Simulation summary

When F on O's site in rutile TiO2 (P42/mnm) (charge 0, spin 1/2, about Cs symmetry, nucleus: Ti with 5 O at 1.98 to 2.04 Å and 1 F at 2.08 Å, with the most spin) is calculated with PBEsol on HSE06 geometries (remark: not checked against measurements), the quadrupole coupling constant eQV_zz/h for titanium-47 is -0.02 MHz.